transition state 2 of the aqueous-phase Al(OH)2(H2O)-SbH2 + HCl reaction (Al–Sb scission, cluster model of AlSb), 3 further explicit waters, etchant at 1 mol/L, its parts already together, a path on which the metal first binds the new group; at this point: Al-Sb breaks
functional: ωB97M-V/SMD//B3LYP-D4
Al-Sb Wiberg bond order (bond to the leaving group): 0.30